Calculated properties

[r2SCAN+rVV10] trigonal Sn3Si5C6Ge2 in P3m1, trigonal, (0001) plane strained biaxially by +1.6%: V/N = 15 Å^3/atom
[PBEsol+DMFT] inverse Heusler Ti2FeGa in F-43m: calculated energy band gap = 0.0 eV